Q: What does PBEsol give for tetragonal Ca$_{4}$GeS$_{5}$ (I4) (remark: without LO-TO splitting)?
A: The highest Γ-point phonon frequency is 257 cm-1.

Q: What does MACE-MPA-0 (machine-learned potential) give for tetragonal Hf$_{4}$Mo (I4/m) (remark: without LO-TO splitting)?
A: The highest Γ-point phonon frequency is 131 cm-1.

Task: estimate the PET-OMAD-S (machine-learned potential) result for orthorhombic Ga$_{5}$N$_{3}$PAs (Imm2) (remark: without LO-TO splitting).
Answer: highest Γ-point phonon frequency 562 cm-1

Q: What does PET-OMat-S (machine-learned potential) give for YTlPbI6 (P312) (remark: without LO-TO splitting)?
A: The highest Γ-point phonon frequency is 149 cm-1.